Compound  Space group  Method  Result
rhombohedral ordered Li2Se0.8S0.2  R-3m  DFT-r2SCAN  d_NN(Li–S) 2.46 Å; d_NN(Li–Se) 2.57 Å
tetragonal Sc2CoAl8  P4/mmm  DFT-r2SCAN  d_NN(Co–Al) 2.42 Å; minimum Al–Al interatomic distance 2.59 Å; d_NN(Sc–Al) 2.88 Å
rhombohedral Cs3PbCe3Te8  R-3m  r2SCAN+rVV10  d_NN(Ce–Te) 3.10 Å; d_NN(Pb–Te) 3.26 Å; d_NN(Cs–Te) 3.79 Å
trigonal MnTa2O6  P-31m  r2SCAN+U  d_NN(Ta–O) 1.99 Å; d_NN(Mn–O) 2.24 Å
HfTi2InB  P4/mmm  DFT-r2SCAN  d_NN(Ti–B) 2.18 Å; d_NN(Hf–B) 2.27 Å; d_NN(Hf–In) 3.08 Å
rhombohedral Na3Tl4AgCl8  R-3m  r2SCAN+rVV10  d_NN(Ag–Cl) 2.79 Å; d_NN(Na–Cl) 2.80 Å; d_NN(Tl–Cl) 3.16 Å
MgCoSnO4  Imma  r2SCAN+U  d_NN(Mg–O) 2.00 Å; d_NN(Sn–O) 2.04 Å; d_NN(Co–O) 2.10 Å
trigonal LiPuVF6  P-31c  r2SCAN+U  d_NN(Li–F) 2.02 Å; d_NN(V–F) 2.07 Å; d_NN(Pu–F) 2.31 Å
rhombohedral CoPd12Cu6  R-3  DFT-r2SCAN  d_NN(Pd–Cu) 2.65 Å; minimum Pd–Pd interatomic distance 2.66 Å; d_NN(Co–Pd) 2.71 Å
KSrNpBr6  P-31c  r2SCAN+rVV10  d_NN(Np–Br) 2.90 Å; d_NN(Sr–Br) 3.03 Å; d_NN(K–Br) 3.25 Å
triclinic C16H11ClN2O4  P-1  r2SCAN+rVV10  d_NN(C–Cl) 1.72 Å
orthorhombic Ca6Au5Bi  Cmmm  DFT-r2SCAN  d_NN(Ca–Au) 3.11 Å; d_NN(Ca–Bi) 3.22 Å
tetragonal CaY2O2  I4/mmm  r2SCAN+rVV10  d_NN(Y–O) 2.22 Å; minimum Ca–Ca interatomic distance 3.90 Å
tetragonal Sc2ZrAlO  P4/mmm  DFT-r2SCAN  d_NN(Sc–O) 2.15 Å; d_NN(Zr–O) 2.29 Å; d_NN(Zr–Al) 3.03 Å
monoclinic CuFe2Cl8  C2/m  r2SCAN+U+rVV10  d_NN(Fe–Cl) 2.14 Å; d_NN(Cu–Cl) 2.29 Å
triclinic Ag2SeBr8  P-1  r2SCAN+rVV10  minimum Br–Br interatomic distance 2.35 Å; d_NN(Se–Br) 2.57 Å; d_NN(Ag–Br) 2.74 Å
Ti3Ta3Sn2  Pmm2  DFT-r2SCAN  d_NN(Ti–Ta) 2.60 Å; minimum Ti–Ti interatomic distance 2.61 Å; minimum Ta–Ta interatomic distance 2.62 Å; d_NN(Ti–Sn) 2.92 Å
Na3UCl7  P1  r2SCAN+U  d_NN(U–Cl) 2.64 Å; d_NN(Na–Cl) 2.73 Å
monoclinic RbKSiTe2S  C2/m  r2SCAN+rVV10  d_NN(Si–S) 2.20 Å; d_NN(Si–Te) 2.45 Å; d_NN(K–Te) 3.45 Å; d_NN(Rb–Te) 3.62 Å
tetragonal LaIrPtP2  P4/nmm  DFT-r2SCAN  d_NN(Ir–P) 2.38 Å; d_NN(Pt–P) 2.53 Å; d_NN(La–P) 3.16 Å
rhombohedral EuHfSb2  R-3m  r2SCAN+rVV10  d_NN(Hf–Sb) 2.93 Å; d_NN(Eu–Sb) 3.18 Å
Pd3Au2In8  Cmmm  DFT-r2SCAN  d_NN(Au–In) 2.78 Å; d_NN(Pd–In) 2.79 Å
monoclinic FeP4O12  C2/c  r2SCAN+U  d_NN(P–O) 1.48 Å; d_NN(Fe–O) 1.97 Å
monoclinic Tl2DyBiS4  P2/m  r2SCAN+rVV10  d_NN(Dy–S) 2.75 Å; d_NN(Bi–S) 2.82 Å; d_NN(Tl–S) 3.16 Å
cubic Cs2NaMoF6  Fm-3m  r2SCAN+U  d_NN(Mo–F) 2.08 Å; d_NN(Na–F) 2.35 Å; d_NN(Cs–F) 3.13 Å
monoclinic WNiPt3  C2/c  DFT-r2SCAN  d_NN(W–Pt) 2.68 Å; minimum Pt–Pt interatomic distance 2.69 Å; d_NN(Ni–Pt) 2.70 Å
monoclinic BaAgAl  P21/c  DFT-r2SCAN  d_NN(Ag–Al) 2.60 Å; d_NN(Ba–Ag) 3.23 Å
AgGa2  I4/mcm  DFT-r2SCAN  minimum Ga–Ga interatomic distance 2.58 Å; minimum Ag–Ag interatomic distance 2.70 Å
orthorhombic BiHfS3  Pnma  r2SCAN+rVV10  d_NN(Hf–S) 2.52 Å; d_NN(Bi–S) 2.62 Å
tetragonal Ba2SrAl  P4/mmm  DFT-r2SCAN  d_NN(Ba–Al) 3.56 Å; minimum Sr–Sr interatomic distance 4.26 Å
RbScIn2Br6  R-3  r2SCAN+rVV10  d_NN(Sc–Br) 2.64 Å; d_NN(In–Br) 3.16 Å; d_NN(Rb–Br) 3.34 Å
rhombohedral Ir3In2S2  R-3m  DFT-r2SCAN  d_NN(Ir–S) 2.31 Å; d_NN(Ir–In) 2.80 Å